Simulation summary

We ran RPBE//rev-vdW-DF2 on the dissociation of adsorbed MoO2Cl2 into adsorbed MoOCl2 and O on Si-precovered Mo(321) (5.4 Si atoms per nm²) (A = 1.11 nm²) and found that its apparent activation barrier, referenced to the gas-phase reactant is -1.57 eV and its transition-state destabilization relative to the clean surface, both energies referenced to the gas (positive = less stable) is 2.28 eV.